First-principles data

| Crystal | Symmetry | Case | Theory | Result |
|---|---|---|---|---|
| Hg3Te2Se | No. 44 | - | Boltzmann equation in r2SCAN | r2SCAN BTE mode-averaged phonon linewidth normalized by frequency at 300 K 10.29 % |
| Y2CuSe | No. 166 | temperature: 300 | Boltzmann equation in r2SCAN+rVV10 | r2SCAN BTE mode-averaged phonon linewidth normalized by frequency at 300 K 1.96 %; proportion of κL due to wave-like phonon tunnelling at 300 K (Boltzmann equation, r2SCAN) 3.72 % |